Relaxed structures from a DFT study of these cases:
- O on C's site with added H near the interface of nitrided SiO2 on the polar faces of 4H-SiC
- O on C's site near the interface of nitrided SiO2 on the polar faces of 4H-SiC

They can include metastable forms and reference structures, such as a clean host or a free molecule. Learned potentials proposed many of the starting structures, and made any amorphous part.

A periodic cell (C82H4N13O63Si122, net moment 1 μB), relaxed in r2SCAN:
284
Lattice="11.0972 0 0 -0.4268 11.089 0 -0.4669 -0.38 26.8402" pbc="T T T"
C 8.002 0.713 0.54
C 2.042 2.07 0.713
C 3.303 7.299 0.692
C 0.225 7.96 0.686
C 10.145 2.95 0.795
C 6.358 6.527 0.753
N 5.023 1.392 0.917
C 1.232 5.069 0.863
N 8.395 8.796 0.879
N 5.425 9.577 0.858
N 2.468 10.261 0.936
N 10.56 10.981 0.894
N 7.114 3.624 0.965
N 4.211 4.298 0.969
N 9.27 5.836 1.004
Si 7.124 10.017 1.245
Si 9.746 1.146 1.304
Si 6.699 1.919 1.343
Si 5.046 7.864 1.274
Si 2.011 8.562 1.327
Si 10.065 9.299 1.293
Si 1.594 0.335 1.356
Si 3.775 2.602 1.356
Si 0.78 3.343 1.424
Si 8.795 4.149 1.429
Si 5.86 4.79 1.434
Si 2.962 5.527 1.425
Si 8.068 7.088 1.399
Si 4.158 10.771 1.352
Si -0.139 6.262 1.467
C 1.597 0.389 3.244
C 9.705 1.145 3.209
C 6.733 1.875 3.231
C 5.014 7.783 3.19
C 2.011 8.508 3.224
C 10.146 9.249 3.207
C 7.155 10.037 3.172
C 4.165 10.746 3.239
C 3.732 2.607 3.252
C 0.765 3.346 3.292
C 8.851 4.102 3.296
C 5.875 4.84 3.301
C 2.901 5.576 3.293
C -0.1 6.299 3.318
C 8 7.068 3.276
Si 3.732 9.016 3.849
Si 8.861 10.498 3.84
Si 6.31 0.155 3.852
Si 3.307 0.885 3.877
Si 0.321 1.616 3.882
Si 8.431 2.366 3.884
Si 5.446 3.102 3.894
Si 2.472 3.842 3.913
Si 10.567 4.573 3.923
Si 7.576 5.34 3.921
Si 4.602 6.074 3.903
Si 1.61 6.798 3.905
Si 9.71 7.55 3.906
Si 6.719 8.309 3.853
Si 0.742 9.75 3.868
C 6.327 0.157 5.738
C 8.866 10.491 5.748
C 3.316 0.888 5.769
C 0.326 1.618 5.777
C 8.442 2.365 5.777
C 5.452 3.105 5.785
C 2.466 3.849 5.798
C 10.57 4.582 5.803
C 7.576 5.336 5.803
C 4.597 6.075 5.793
C 1.607 6.803 5.797
C 9.708 7.549 5.796
C 6.715 8.294 5.766
C 3.735 9.016 5.753
C 0.749 9.749 5.768
Si 4.2 10.753 6.34
Si 1.609 0.383 6.389
Si 9.717 1.12 6.394
Si 6.737 1.874 6.399
Si 3.745 2.614 6.407
Si 0.756 3.347 6.412
Si 8.855 4.097 6.406
Si 5.869 4.836 6.421
Si 2.893 5.578 6.423
Si -0.108 6.316 6.415
Si 7.997 7.061 6.419
Si 5.011 7.796 6.412
Si 2.03 8.524 6.405
Si 10.142 9.27 6.413
Si 7.16 10.012 6.39
C 4.234 10.762 8.196
C 1.63 0.366 8.286
C 9.724 1.111 8.276
C 6.74 1.881 8.289
C 3.744 2.619 8.291
C 0.753 3.343 8.295
C 8.846 4.102 8.28
C 5.859 4.834 8.311
C 2.888 5.584 8.309
C -0.114 6.322 8.295
C 7.995 7.056 8.315
C 5.003 7.791 8.31
C 2.029 8.538 8.314
C 10.145 9.272 8.314
C 7.165 10.006 8.285
Si 2.558 10.264 8.793
Si 8.013 0.641 8.927
Si 5.03 1.391 8.901
Si 2.048 2.085 8.909
Si 10.11 2.848 8.873
Si 7.147 3.609 8.932
Si 1.174 5.101 8.907
Si 9.28 5.816 8.939
Si 6.281 6.56 8.947
Si 8.435 8.782 8.942
Si 5.461 9.51 8.915
Si -0.08 -0.099 8.952
Si 4.152 4.343 8.956
Si 3.293 7.308 8.974
Si 0.312 8.036 8.96
O 2.937 10.287 10.39
C 10.081 2.843 10.725
C 7.987 0.644 10.825
C 5.008 1.395 10.804
C 2.027 2.07 10.773
C 7.132 3.609 10.828
C 1.155 5.11 10.775
C 9.252 5.796 10.844
C 6.259 6.557 10.846
C 8.422 8.781 10.839
C 5.459 9.494 10.825
C -0.118 -0.091 10.861
C 4.134 4.34 10.866
C 3.248 7.317 10.896
C 0.233 7.987 10.869
Si 0.722 3.336 11.183
Si 9.698 1.154 11.449
Si 6.7 1.889 11.432
Si 8.852 4.064 11.448
Si 7.979 7.053 11.448
Si 4.209 10.757 11.372
Si 3.691 2.595 11.468
Si 5.853 4.83 11.484
Si 2.829 5.553 11.516
Si -0.149 6.257 11.509
Si 4.976 7.778 11.502
Si 10.112 9.283 11.497
Si 7.138 10.005 11.452
Si 1.49 0.47 11.694
Si 1.859 8.387 11.656
H 1.566 9.948 11.765
C 0.703 3.319 12.913
C 9.691 1.174 13.35
C 6.649 1.879 13.301
C 7.979 7.058 13.316
C 7.088 10.009 13.338
C 4.056 10.684 13.28
C 3.662 2.602 13.377
C 8.872 4.045 13.371
C 5.883 4.828 13.399
C 4.949 7.724 13.427
C 10.095 9.307 13.415
C 2.806 5.492 13.456
C -0.156 6.242 13.471
C 1.921 8.407 13.509
C 1.508 0.444 13.648
Si 6.21 0.149 13.916
Si 8.368 2.352 13.934
Si 2.187 3.73 13.915
Si -0.407 4.387 13.927
Si 7.638 5.328 13.939
Si 3.289 0.881 14.003
Si 0.303 1.859 13.989
Si 5.394 3.122 13.991
Si 9.655 7.576 13.986
Si 6.68 8.267 13.981
Si 3.648 8.958 13.954
Si 8.78 10.554 13.958
Si 4.536 5.958 14.068
Si 1.537 6.68 14.164
Si 0.682 9.731 14.156
C 0.698 3.349 15.239
H 6.698 8.272 15.462
O 3.628 0.948 15.623
O 8.342 2.177 15.574
O 7.924 5.447 15.556
O 3.473 8.943 15.588
O 8.526 10.726 15.595
N 6.261 0.388 15.665
O 4.55 5.682 15.711
N 9.49 7.759 15.701
N 5.356 3.096 15.754
N 1.61 6.748 15.933
N 0.718 9.399 15.895
Si 7.88 0.733 16.19
Si 5.035 1.453 16.288
H 0.684 3.344 16.328
Si 2.125 8.403 16.332
Si 8.955 6.309 16.461
Si 4.996 4.487 16.742
O 10.313 5.427 16.761
Si 10.452 8.746 16.753
Si 0.577 6.225 17.236
O 6.102 5.154 17.738
O 7.854 0.841 17.769
O 3.893 3.919 17.831
O 8.18 6.779 17.771
O -0.003 7.655 17.784
O 4.889 1.504 17.907
O 2.592 8.374 17.859
O 9.716 9.665 17.863
Si 6.841 6.34 18.549
Si 3.975 2.574 18.748
O 1.139 5.624 18.654
O 5.91 7.658 18.721
O 0.257 0.637 18.826
O 2.494 1.969 18.948
Si 9.98 10.467 19.236
Si 7.585 0.379 19.284
Si 2.448 8.834 19.386
O 6.002 10.326 19.353
O 2.045 10.4 19.366
Si 1.702 0.724 19.56
O 8.978 -0.219 19.801
Si 5.507 8.824 19.773
O 7.412 5.809 19.957
O 3.919 8.775 20.043
O 7.372 1.737 20.131
O 10.121 6.212 20.139
Si 0.662 6.363 20.057
O 1.409 7.824 20.128
O 4.596 2.789 20.216
O -0.407 9.809 20.577
Si 8.785 5.513 20.766
O 8.905 3.884 20.864
O 1.41 0.859 21.163
O 6.209 8.431 21.169
Si 7.889 2.705 21.336
O 1.177 5.631 21.412
Si 5.104 2.614 21.737
Si 0.197 10.678 21.834
O 6.521 3.39 21.896
O 5.425 1.076 22.159
O 8.567 6.125 22.236
O 7.602 10.404 22.16
O 8.616 1.827 22.491
Si 6.602 9.197 22.52
O 3.961 3.127 22.743
O 10.521 0.067 22.779
O 1.252 9.91 22.799
Si 8.959 0.326 22.997
Si 1.286 5.78 23.011
O 5.315 9.817 23.27
O 2.35 6.917 23.44
Si 5.277 0.245 23.541
Si 7.726 6.603 23.507
O 7.331 8.155 23.472
O 1.817 4.375 23.582
O 6.396 5.694 23.668
O -0.104 6.145 23.737
O 3.715 0.226 23.873
Si 3.18 3.663 24.042
Si 2.032 10.358 24.156
O 8.613 0.01 24.564
O 4.593 7.317 24.689
O 6.138 0.885 24.779
O 4.2 4.677 24.781
Si 5.296 5.859 24.829
O 8.631 6.53 24.825
Si 2.995 7.524 24.784
O 2.571 9.057 24.925
O 1.504 0.129 25.129
O 2.661 2.525 25.069
Si 10.126 6.058 25.101
O -0.044 2.162 25.204
O 8.282 2.373 25.342
Si 7.604 0.875 25.508
O 9.996 4.473 25.46
Si 1.431 1.653 25.679
Si 9.746 2.916 25.817
O 2.535 6.704 26.117
O -0.28 7.155 26.118
O 6.137 5.866 26.204
H 0.809 4.696 26.613

A periodic cell (C82H4N13O63Si122, charge +3), relaxed in r2SCAN:
284
Lattice="11.0972 0 0 -0.4268 11.089 0 -0.4669 -0.38 26.8402" pbc="T T T"
C 7.988 0.719 0.54
C 2.028 2.077 0.709
C 6.349 6.528 0.742
C 3.289 7.302 0.679
C 0.211 7.965 0.672
C 10.133 2.957 0.79
N 5.01 1.396 0.92
C 1.22 5.074 0.86
N 8.377 8.803 0.88
N 5.409 9.584 0.858
N 2.454 10.268 0.939
N 10.545 10.988 0.894
N 7.1 3.624 0.974
N 4.198 4.301 0.972
N 9.255 5.839 1.008
Si 5.034 7.866 1.246
Si 7.107 10.027 1.227
Si 1.579 0.344 1.334
Si 9.73 1.155 1.286
Si 6.687 1.919 1.332
Si 3.759 2.606 1.338
Si 1.998 8.566 1.304
Si 10.049 9.305 1.268
Si 4.144 10.777 1.332
Si 0.767 3.348 1.408
Si 8.783 4.151 1.414
Si 5.847 4.794 1.42
Si 2.95 5.531 1.408
Si -0.154 6.265 1.446
Si 8.053 7.092 1.384
C 1.58 0.397 3.241
C 9.686 1.152 3.207
C 6.714 1.875 3.239
C 5.002 7.785 3.183
C 1.998 8.512 3.218
C 10.127 9.255 3.2
C 7.133 10.043 3.175
C 4.149 10.752 3.236
C 3.718 2.611 3.253
C 0.749 3.353 3.291
C 8.837 4.105 3.298
C 5.861 4.844 3.3
C 2.888 5.578 3.29
C -0.116 6.303 3.312
C 7.985 7.072 3.273
Si 6.286 0.158 3.847
Si 6.705 8.312 3.835
Si 3.722 9.02 3.819
Si 0.723 9.756 3.833
Si 8.839 10.506 3.817
Si 3.292 0.89 3.856
Si 0.3 1.625 3.857
Si 8.411 2.371 3.872
Si 5.431 3.106 3.881
Si 2.457 3.845 3.895
Si 10.551 4.579 3.908
Si 7.562 5.345 3.905
Si 4.588 6.078 3.885
Si 1.595 6.799 3.877
Si 9.693 7.553 3.882
C 3.728 9.021 5.745
C 8.835 10.502 5.739
C 6.291 0.158 5.771
C 3.296 0.893 5.773
C 0.297 1.631 5.772
C 8.417 2.37 5.784
C 5.436 3.109 5.788
C 2.451 3.851 5.799
C 10.554 4.589 5.809
C 7.562 5.34 5.803
C 4.583 6.078 5.792
C 1.591 6.801 5.79
C 9.693 7.554 5.788
C 6.703 8.296 5.766
C 0.729 9.755 5.75
Si 1.577 0.397 6.324
Si 2.022 8.526 6.325
Si 4.161 10.75 6.333
Si 9.687 1.127 6.373
Si 6.714 1.88 6.397
Si 3.734 2.622 6.39
Si 0.74 3.356 6.394
Si 8.837 4.102 6.394
Si 5.857 4.84 6.404
Si 2.881 5.577 6.399
Si -0.126 6.324 6.393
Si 7.984 7.062 6.4
Si 5.006 7.796 6.39
Si 10.109 9.283 6.363
Si 7.135 10.011 6.382
C 1.581 0.393 8.267
C 9.694 1.121 8.274
C 6.712 1.876 8.309
C 3.737 2.622 8.294
C 0.739 3.352 8.304
C 8.835 4.107 8.288
C 5.85 4.836 8.313
C 2.874 5.583 8.308
C -0.12 6.351 8.309
C 7.99 7.055 8.32
C 5 7.792 8.305
C 2.03 8.535 8.274
C 10.108 9.3 8.271
C 7.129 10.007 8.3
C 4.164 10.752 8.298
Si 2.45 10.264 8.596
Si 0.298 8.105 8.847
Si -0.125 -0.088 8.914
Si 7.99 0.64 8.926
Si 5.006 1.399 8.925
Si 2.047 2.106 8.878
Si 10.092 2.85 8.864
Si 7.133 3.608 8.928
Si 4.15 4.349 8.944
Si 1.159 5.112 8.889
Si 9.278 5.819 8.928
Si 6.28 6.556 8.939
Si 3.306 7.295 8.934
Si 8.411 8.783 8.925
Si 5.433 9.498 8.93
C 10.084 2.827 10.727
C -0.072 -0.101 10.842
C 7.995 0.629 10.837
C 4.974 1.362 10.836
C 2.068 2.032 10.76
C 7.117 3.592 10.836
C 1.164 5.079 10.78
C 6.274 6.553 10.847
H 0.511 7.172 10.836
C 0.385 8.267 10.753
C 8.416 8.777 10.835
C 5.385 9.495 10.847
C 4.138 4.348 10.865
C 9.257 5.783 10.861
C 3.269 7.319 10.86
O 2.462 10.261 11.07
Si 0.731 3.285 11.174
Si 9.707 1.144 11.457
Si 6.706 1.869 11.462
Si 3.713 2.62 11.489
Si 8.83 4.017 11.466
Si 5.86 4.83 11.5
Si 2.845 5.552 11.523
Si 7.98 7.053 11.466
Si 4.996 7.753 11.516
Si 2.041 8.525 11.545
Si 10.091 9.303 11.502
Si 7.122 10.004 11.473
Si 4.226 10.767 11.526
Si 1.542 0.454 11.581
Si -0.226 5.884 11.702
C 0.721 3.325 12.905
C 6.678 1.879 13.324
C 7.991 7.054 13.321
C 9.725 1.159 13.353
C 3.687 2.615 13.387
C 8.892 4.034 13.39
C 5.901 4.832 13.408
C 2.821 5.505 13.446
C 4.964 7.722 13.431
C 1.966 8.497 13.379
C 10.113 9.303 13.394
C 7.104 10.004 13.355
C 4.133 10.714 13.368
C 1.601 0.407 13.503
C -0.141 6.224 13.521
Si 0.347 1.825 13.933
Si 2.214 3.731 13.917
Si 6.266 0.163 13.988
Si 3.343 0.901 14.042
Si 8.395 2.341 13.962
Si 5.427 3.132 14.029
Si -0.394 4.333 14.006
Si 7.653 5.327 13.961
Si 9.65 7.59 14.001
Si 6.695 8.261 14.004
Si 3.694 8.979 13.967
Si 8.794 10.545 13.976
Si 4.555 5.958 14.091
Si 1.579 6.725 14.13
Si 0.706 9.736 14.111
C 0.751 3.261 15.237
H 6.697 8.259 15.482
O 8.393 2.173 15.59
O 7.96 5.456 15.56
O 3.472 8.964 15.571
O 8.548 10.727 15.599
N 6.298 0.407 15.714
O 3.642 0.971 15.65
O 4.542 5.674 15.714
N 9.488 7.793 15.692
N 5.381 3.107 15.773
N 0.73 9.433 15.833
N 1.641 6.811 15.877
Si 7.923 0.741 16.246
Si 5.061 1.471 16.339
H 0.741 3.224 16.325
Si 2.131 8.452 16.346
Si 8.987 6.327 16.471
O 10.376 5.454 16.67
Si -0.637 8.794 16.737
Si 5.016 4.502 16.777
Si 0.617 6.259 17.211
O 6.137 5.191 17.72
O 0.032 7.691 17.725
O 7.907 0.861 17.81
O 3.912 3.931 17.845
O 8.231 6.778 17.783
O 9.753 9.709 17.847
O 4.907 1.526 17.94
O 2.601 8.423 17.853
O 1.165 5.655 18.616
Si 6.877 6.36 18.567
O 5.96 7.686 18.707
O 0.284 0.654 18.838
Si 3.991 2.598 18.795
O 2.513 1.991 18.975
Si 7.615 0.386 19.332
Si 10.012 10.482 19.254
Si 2.472 8.859 19.403
O 6.019 10.346 19.35
O 2.078 10.425 19.375
Si 1.723 0.742 19.594
O 9.001 -0.246 19.817
Si 5.539 8.84 19.777
O 7.441 5.806 19.958
O 3.949 8.771 20.026
O 10.149 6.209 20.116
Si 0.688 6.367 20.055
O 1.425 7.832 20.1
O 7.415 1.748 20.163
O 4.633 2.831 20.238
O -0.367 9.806 20.572
Si 8.815 5.524 20.778
O 8.936 3.899 20.89
O 1.422 0.861 21.19
O 6.242 8.443 21.165
Si 7.926 2.72 21.373
O 1.209 5.638 21.401
Si 5.133 2.63 21.766
Si 0.214 10.668 21.85
O 6.553 3.395 21.931
O 5.431 1.081 22.157
O 8.587 6.168 22.23
O 7.582 10.443 22.172
O 8.662 1.844 22.521
Si 6.604 9.214 22.525
O 10.526 0.036 22.785
O 3.983 3.135 22.763
O 1.268 9.896 22.808
Si 8.974 0.331 23.011
Si 1.309 5.786 23.006
O 5.297 9.812 23.258
O 2.372 6.925 23.437
Si 5.271 0.243 23.534
Si 7.733 6.63 23.5
O 7.343 8.184 23.481
O 1.831 4.382 23.581
O 6.4 5.723 23.659
O -0.087 6.151 23.726
O 3.713 0.234 23.882
Si 3.191 3.673 24.051
Si 2.038 10.357 24.166
O 8.629 0.019 24.583
O 4.6 7.328 24.736
O 6.135 0.877 24.777
O 4.209 4.688 24.798
Si 5.307 5.867 24.827
O 8.637 6.54 24.82
Si 3.001 7.53 24.787
O 2.573 9.061 24.95
O 1.504 0.131 25.137
O 2.661 2.54 25.083
Si 10.132 6.065 25.079
O -0.054 2.165 25.201
O 8.265 2.387 25.35
Si 7.598 0.883 25.494
O 9.998 4.485 25.464
Si 1.425 1.66 25.662
Si 9.736 2.926 25.799
O 2.515 6.701 26.114
O -0.281 7.157 26.114
O 6.155 5.853 26.205
H 0.796 4.699 26.609

A periodic cell (C82H4N13O63Si122, charge -1), relaxed in r2SCAN:
284
Lattice="11.0972 0 0 -0.4268 11.089 0 -0.4669 -0.38 26.8402" pbc="T T T"
C 7.979 0.695 0.533
C 2.022 2.052 0.702
C 6.335 6.506 0.746
C 3.282 7.279 0.68
C 0.203 7.941 0.673
C 10.124 2.933 0.785
C 1.21 5.049 0.843
N 5.401 9.556 0.849
N 5.002 1.369 0.906
N 8.367 8.775 0.871
N 2.445 10.241 0.922
N 10.536 10.963 0.881
N 7.089 3.599 0.958
N 4.192 4.273 0.952
N 9.24 5.813 0.987
Si 7.098 9.997 1.244
Si 1.571 0.316 1.346
Si 9.722 1.127 1.298
Si 6.675 1.895 1.344
Si 5.024 7.843 1.27
Si 1.989 8.542 1.317
Si 10.038 9.28 1.283
Si 4.135 10.749 1.347
Si 3.755 2.579 1.351
Si 0.759 3.325 1.414
Si 8.769 4.127 1.424
Si 5.838 4.766 1.428
Si 2.942 5.502 1.407
Si -0.168 6.239 1.448
Si 8.042 7.066 1.396
C 1.572 0.37 3.228
C 9.675 1.125 3.198
C 6.705 1.849 3.232
C 3.711 2.581 3.242
C 4.992 7.761 3.18
C 1.986 8.482 3.206
C 10.116 9.229 3.191
C 7.124 10.019 3.169
C 4.139 10.724 3.229
C 0.741 3.325 3.276
C 8.824 4.077 3.288
C 5.852 4.817 3.292
C 2.883 5.546 3.268
C -0.132 6.273 3.291
C 7.975 7.046 3.268
Si 3.709 8.994 3.839
Si 0.712 9.728 3.849
Si 8.83 10.479 3.838
Si 6.275 0.131 3.865
Si 3.283 0.86 3.874
Si 0.291 1.595 3.867
Si 8.401 2.343 3.887
Si 5.421 3.08 3.897
Si 2.451 3.814 3.902
Si 10.54 4.549 3.913
Si 7.551 5.319 3.92
Si 4.578 6.052 3.895
Si 1.582 6.758 3.87
Si 9.685 7.528 3.895
Si 6.697 8.288 3.852
C 0.288 1.597 5.749
C 1.575 6.742 5.734
C 3.709 8.99 5.735
C 0.719 9.722 5.735
C 8.829 10.473 5.743
C 6.278 0.131 5.761
C 3.287 0.864 5.764
C 8.406 2.341 5.78
C 5.427 3.084 5.786
C 2.445 3.814 5.782
C 10.54 4.552 5.787
C 7.553 5.317 5.799
C 4.576 6.054 5.78
C 9.686 7.528 5.779
C 6.694 8.276 5.757
Si 1.992 8.456 6.327
Si 1.569 0.365 6.36
Si 9.687 1.1 6.395
Si 6.702 1.851 6.419
Si 3.723 2.587 6.415
Si 0.73 3.318 6.397
Si 8.829 4.075 6.411
Si 5.846 4.818 6.426
Si 2.87 5.544 6.402
Si -0.133 6.286 6.397
Si 7.978 7.044 6.42
Si 4.993 7.779 6.405
Si 10.113 9.253 6.399
Si 7.123 9.991 6.406
Si 4.146 10.72 6.376
C 1.579 0.359 8.233
C 1.98 8.416 8.16
C 9.695 1.096 8.279
C 6.7 1.856 8.31
C 3.729 2.593 8.298
C 0.734 3.313 8.268
C 8.825 4.084 8.281
C 5.842 4.823 8.312
C 2.874 5.545 8.275
C -0.138 6.293 8.268
C 7.982 7.047 8.31
C 4.991 7.783 8.293
C 10.117 9.263 8.291
C 7.116 9.995 8.305
C 4.141 10.723 8.265
Si 2.407 10.137 8.694
Si -0.093 -0.111 8.945
Si 7.989 0.629 8.942
Si 2.033 2.062 8.9
Si 10.096 2.836 8.873
Si 7.127 3.595 8.945
Si 1.158 5.074 8.879
Si 6.27 6.555 8.949
Si 3.28 7.273 8.921
Si 0.292 8.014 8.92
Si 8.411 8.778 8.946
Si 4.988 1.355 8.953
Si 4.136 4.327 8.97
Si 9.271 5.804 8.951
Si 5.396 9.503 8.954
H 2.295 9.759 10.066
C 10.088 2.848 10.725
C 1.153 5.082 10.721
C 8.006 0.648 10.842
C 2.042 2.099 10.769
C 7.141 3.622 10.839
C 9.29 5.817 10.845
C 6.278 6.578 10.844
C 3.324 7.283 10.803
C 0.231 8.057 10.804
C 8.408 8.811 10.843
C -0.031 -0.077 10.87
C 5.015 1.399 10.857
C 4.134 4.355 10.874
C 5.346 9.541 10.873
Si 0.728 3.357 11.175
Si 8.873 4.094 11.444
Si 8.007 7.061 11.443
Si 9.735 1.161 11.455
Si 6.722 1.904 11.46
Si 3.71 2.64 11.481
Si 5.851 4.849 11.483
Si 2.77 5.606 11.538
Si -0.032 6.304 11.537
Si 4.969 7.781 11.493
Si 10.138 9.304 11.484
Si 7.105 10.027 11.476
O 2.537 10.722 11.537
Si 4.178 10.838 11.624
Si 1.594 0.523 11.671
Si 1.83 7.899 11.738
C 0.732 3.35 12.909
C 6.698 1.905 13.34
C 7.999 7.081 13.313
C 9.729 1.195 13.354
C 3.692 2.618 13.4
C 8.902 4.072 13.364
C 5.908 4.853 13.404
C 4.963 7.741 13.42
C 10.127 9.328 13.407
C 7.125 10.031 13.369
C 2.846 5.494 13.49
C -0.162 6.264 13.506
C 1.976 8.537 13.471
C 4.199 10.745 13.486
C 1.561 0.481 13.628
Si 8.416 2.389 13.939
Si 2.217 3.756 13.929
Si -0.383 4.42 13.927
Si 7.665 5.353 13.933
Si 6.3 0.187 14.02
Si 0.339 1.888 13.977
Si 5.428 3.152 14.005
Si 9.675 7.596 13.983
Si 6.697 8.278 13.977
Si 3.699 9.008 13.982
Si 8.823 10.573 13.962
Si 3.345 0.914 14.089
Si 4.558 5.978 14.077
Si 1.563 6.74 14.069
Si 0.72 9.778 14.129
C 0.712 3.351 15.237
H 6.701 8.27 15.46
O 8.429 2.233 15.588
O 7.942 5.475 15.556
O 3.514 8.923 15.611
O 8.589 10.771 15.605
O 3.669 1.016 15.714
O 4.6 5.735 15.732
N 9.502 7.799 15.701
N 6.355 0.456 15.76
N 5.4 3.141 15.774
N 1.625 6.783 15.902
N 0.744 9.435 15.877
Si 7.98 0.8 16.229
Si 5.103 1.509 16.339
H 0.691 3.335 16.326
Si 2.14 8.414 16.315
Si 8.986 6.336 16.447
Si 5.024 4.529 16.747
Si -0.616 8.779 16.738
O 10.342 5.454 16.751
Si 0.607 6.262 17.202
O 7.997 0.911 17.813
O 3.913 3.961 17.84
O 6.132 5.169 17.76
O 8.227 6.785 17.777
O 0.017 7.685 17.775
O 2.59 8.417 17.855
O 9.747 9.697 17.863
O 4.965 1.572 17.961
Si 6.882 6.361 18.541
O 1.159 5.657 18.634
O 5.961 7.688 18.697
O 0.309 0.655 18.835
Si 4.017 2.631 18.772
O 2.548 1.998 18.997
Si 10.024 10.486 19.235
Si 7.654 0.411 19.299
O 6.068 10.356 19.329
Si 2.484 8.859 19.381
O 2.097 10.43 19.411
Si 1.745 0.749 19.585
Si 5.555 8.856 19.742
O 9.035 -0.198 19.842
O 7.436 5.832 19.961
Si 0.689 6.389 20.036
O 3.969 8.801 20.014
O 10.145 6.242 20.144
O 1.456 7.841 20.133
O 7.411 1.753 20.167
O 4.638 2.876 20.239
O -0.361 9.809 20.567
Si 8.809 5.543 20.766
O 8.93 3.913 20.89
O 6.254 8.456 21.141
O 1.418 0.876 21.186
Si 7.929 2.724 21.366
O 1.193 5.642 21.394
Si 5.134 2.637 21.752
Si 0.218 10.675 21.831
O 6.56 3.388 21.948
O 5.423 1.082 22.14
O 8.573 6.163 22.232
O 7.585 10.443 22.177
O 8.677 1.845 22.51
Si 6.602 9.214 22.506
O 10.531 0.029 22.783
O 3.985 3.126 22.764
O 1.274 9.903 22.792
Si 8.98 0.332 23.01
Si 1.288 5.784 22.993
O 5.29 9.811 23.23
O 2.34 6.928 23.434
Si 5.274 0.243 23.517
Si 7.72 6.624 23.498
O 7.324 8.177 23.471
O 1.826 4.38 23.559
O 6.389 5.714 23.656
O -0.108 6.129 23.722
O 3.716 0.236 23.869
Si 3.179 3.666 24.043
Si 2.038 10.361 24.152
O 8.633 0.012 24.577
O 4.586 7.321 24.684
O 6.144 0.864 24.756
O 4.194 4.685 24.783
Si 5.292 5.865 24.823
O 8.626 6.537 24.814
Si 2.988 7.526 24.78
O 2.579 9.064 24.925
O 1.498 0.13 25.111
O 2.642 2.532 25.064
Si 10.117 6.048 25.084
O -0.061 2.156 25.194
O 8.259 2.367 25.338
O 9.972 4.463 25.439
Si 7.598 0.862 25.508
Si 1.415 1.65 25.672
Si 9.726 2.907 25.81
O 2.521 6.698 26.101
O -0.289 7.14 26.102
O 6.132 5.862 26.195
H 0.788 4.672 26.593
